{"compound": "gas-phase dissociation MoO2Cl(OEt) → MoO2(OEt) + Cl", "method": "r2SCAN-D4//ωB97X-D3(BJ)", "remark": "not checked against measurements", "D_0 [eV]": 4.45}
{"compound": "reaction SiFClI(g) → SiFCl(g) + I(g)", "method": "CCSD(T)//ωB97X-D3(BJ)", "remark": "not checked against measurements", "D_0 [eV]": 1.20}
{"compound": "reaction RuH(PF3)2(g) → Ru(PF3)2(g) + H(g)", "method": "PBE0-D3(BJ)//ωB97X-D3(BJ)", "remark": "not checked against measurements; a ground state's spin is unsure", "D_0 [eV]": 2.71}
{"compound": "the gas-phase dissociation WO2(OH) → WO(OH) + O", "method": "CCSD(T)//ωB97X-D3(BJ)", "remark": "not checked against measurements", "D_0 [eV]": 7.21}
{"compound": "gas-phase dissociation PH2(NHtBu) → PH2 + NHtBu", "method": "CCSD(T)//ωB97X-D3(BJ)", "remark": "not checked against measurements", "D_0 [eV]": 3.04}
{"compound": "gas-phase dissociation SnHMe → SnH + CH3", "method": "B2GP-PLYP-D3(BJ)//ωB97X-D3(BJ)", "remark": "not checked against measurements", "D_0 [eV]": 2.26}
{"compound": "gas-phase dissociation GaMe2Cl → GaMe2 + Cl", "method": "r2SCAN-D4//ωB97X-D3(BJ)", "remark": "not checked against measurements", "D_0 [eV]": 4.69}
{"compound": "CO + NH dissociation channel of the isolated HNCO molecule", "system": "parent molecule: isocyanic acid", "method": "CCSD(T)//ωB97X-D3(BJ)", "remark": "not checked against measurements", "D_0 [eV]": 3.63}
{"compound": "the gas-phase dissociation CH3CHF → CH3CH + F", "system": "parent molecule: 1-fluoroethyl radical", "method": "r2SCAN-D4//ωB97X-D3(BJ)", "remark": "not checked against measurements; a ground state's spin is unsure", "D_0 [eV]": 5.13}
{"compound": "the gas-phase dissociation BMeI2 → BI2 + CH3", "method": "ωB97M-V//ωB97X-D3(BJ)", "remark": "not checked against measurements", "D_0 [eV]": 4.48}
{"compound": "reaction ZrCl3(NCO)(g) → ZrCl2(NCO)(g) + Cl(g)", "method": "r2SCAN-D4//ωB97X-D3(BJ)", "remark": "not checked against measurements", "D_0 [eV]": 4.99}
{"compound": "gas-phase dissociation Mo(cod)(CO) → Mo(cod) + CO", "system": "cod: 1,5-cyclooctadiene", "method": "ωB97M-V//ωB97X-D3(BJ)", "remark": "not checked against measurements", "D_0 [eV]": 1.39}
{"compound": "gas-phase dissociation SiCl(NMe2) → Si(NMe2) + Cl", "method": "r2SCAN-D4//ωB97X-D3(BJ)", "remark": "not checked against measurements", "D_0 [eV]": 4.46}
{"compound": "reaction AsCl3(g) → AsCl2(g) + Cl(g)", "method": "r2SCAN-D4//ωB97X-D3(BJ)", "remark": "not checked against measurements", "D_0 [eV]": 3.17}
{"compound": "gas-phase dissociation ScH(vinyl)2 → ScH(vinyl) + C2H3", "method": "PBE0-D3(BJ)//ωB97X-D3(BJ)", "remark": "not checked against measurements", "D_0 [eV]": 3.46}
{"compound": "ZnCl2 + C2H4 dissociation channel of the isolated ZnCl2(C2H4) molecule", "method": "ωB97M-V//ωB97X-D3(BJ)", "remark": "not checked against measurements", "D_0 [eV]": 0.33}
{"compound": "the gas-phase dissociation AuCl → Au + Cl", "method": "r2SCAN-D4//ωB97X-D3(BJ)", "remark": "not checked against measurements", "D_0 [eV]": 3.05}
{"compound": "CoF2 + OH dissociation channel of the isolated CoF2(OH) molecule", "method": "PBE0-D3(BJ)//ωB97X-D3(BJ)", "remark": "not checked against measurements", "D_0 [eV]": 2.12}
{"compound": "gas-phase dissociation SnHMe2 → SnHMe + CH3", "method": "CCSD(T)//ωB97X-D3(BJ)", "remark": "not checked against measurements", "D_0 [eV]": 1.68}
{"compound": "the gas-phase dissociation VCl3(SMe) → VCl3 + SMe", "method": "ωB97M-V//ωB97X-D3(BJ)", "remark": "not checked against measurements", "D_0 [eV]": 2.01}
{"compound": "the gas-phase dissociation Si(NH2)(OMe) → Si(NH2) + OCH3", "method": "B2GP-PLYP-D3(BJ)//ωB97X-D3(BJ)", "remark": "not checked against measurements", "D_0 [eV]": 4.60}
{"compound": "gas-phase dissociation Nb(NtBu)(NEt2)2 → Nb(NtBu)(NEt2) + NEt2", "method": "ωB97M-V//ωB97X-D3(BJ)", "remark": "not checked against measurements; a ground state's spin is unsure", "D_0 [eV]": 3.95}
{"compound": "reaction BH(OH)2(g) → B(OH)2(g) + H(g)", "method": "B2GP-PLYP-D3(BJ)//ωB97X-D3(BJ)", "remark": "not checked against measurements", "D_0 [eV]": 4.45}
{"compound": "the gas-phase dissociation GeF4(SMe2) → GeF3(SMe2) + F", "method": "PBE0-D3(BJ)//ωB97X-D3(BJ)", "remark": "not checked against measurements", "D_0 [eV]": 4.85}
{"compound": "homolytic cleavage of the Re–O bond in gaseous ReO", "method": "B2GP-PLYP-D3(BJ)//ωB97X-D3(BJ)", "remark": "not checked against measurements; a ground state's spin is unsure; lacks the spin-orbit correction", "D_0 [eV]": 5.08}
{"compound": "gas-phase dissociation 4-MeOC6H4NH2 → C6H6N (SMILES Nc1cc[c]cc1) + OCH3", "system": "parent molecule: 4-methoxyaniline", "method": "B2GP-PLYP-D3(BJ)//ωB97X-D3(BJ)", "remark": "not checked against measurements", "D_0 [eV]": 4.30}
{"compound": "gas-phase dissociation Zr(OEt) → Zr + OEt", "method": "r2SCAN-D4//ωB97X-D3(BJ)", "remark": "not checked against measurements; an atom's spin-orbit lowering may be too small; a structure keeps a stray imaginary mode", "D_0 [eV]": 4.68}
{"compound": "AlCl + NH2 dissociation channel of the isolated AlCl(NH2) molecule", "method": "PBE0-D3(BJ)//ωB97X-D3(BJ)", "remark": "not checked against measurements", "D_0 [eV]": 2.52}
{"compound": "the gas-phase dissociation MoO2Cl(NEtMe) → MoO2Cl + NEtMe", "method": "r2SCAN-D4//ωB97X-D3(BJ)", "remark": "not checked against measurements", "D_0 [eV]": 3.62}
{"compound": "reaction MnO2Cl(g) → MnO2(g) + Cl(g)", "method": "PBE0-D3(BJ)//ωB97X-D3(BJ)", "remark": "not checked against measurements; a ground state's spin is unsure", "D_0 [eV]": 3.16}
{"compound": "the gas-phase dissociation CrI3 → CrI2 + I", "method": "CCSD(T)//ωB97X-D3(BJ)", "remark": "not checked against measurements; some of this molecule's thresholds have a large triples correction; includes a large, rough spin-orbit shift", "D_0 [eV]": 1.56}
{"compound": "gas-phase dissociation ZnEt(OiPr) → Zn(OiPr) + C2H5", "method": "r2SCAN-D4//ωB97X-D3(BJ)", "remark": "not checked against measurements", "D_0 [eV]": 2.71}